According to SevenNet-0 (machine-learned potential), Ga3AlPN3 [Pm] (+0.8% uniaxial strain along [100]) has a cell volume per atom of 13.5 A^3/atom. According to DFT (PBEsol), NbCr2Si [Ama2] has a cell volume per atom of 12.9 A^3/atom. According to DFT (PBEsol), ScSbSe [P4/nmm] (+4.5% uniaxial strain along [001]) has a cell volume per atom of 24.0 A^3/atom. According to DFT (LDA), NbWV2Ge2 [P4mm] has a cell volume per atom of 14.3 A^3/atom. According to DFT (r2SCAN), NbW5Ta2 [I4/mmm] has a cell volume per atom of 16.5 A^3/atom. According to DFT (PBEsol), SnHgS2 [R3m] has a cell volume per atom of 25.5 A^3/atom. At the r2SCAN+SOC level, CsK2Cu3As2 [R-3m] (at 8 GPa) shows a cell volume per atom of 21.5 A^3/atom. According to r2SCAN+D3(BJ)-ATM, ZrNbWPd [Immm] (-2% uniaxial strain along [010]) has a cell volume per atom of 17.1 A^3/atom.